Computed values

Within r2SCAN, Sr₃TiAl₂O₉ (space group P-3m1) (-0.5% biaxial strain in the (0001) plane) is found to have an out-of-plane strain normal to (0001) of 0.316 %.

Within r2SCAN+rVV10, Sc₅YO₉ (space group P3m1) is found to have a calculated minimum direct band gap of 4.304 eV.